MoFeGa6 (space group P41212); r²SCAN; largest site-resolved magnetic moment 1.84 μB; saturation magnetic polarisation Js 0.00 T; energy by which FM order is favored over the best competing order -11 meV per magnetic atom
Ti7CrFe8 (space group Pm-3m); PBEsol; enthalpy of formation -0.3 eV per atom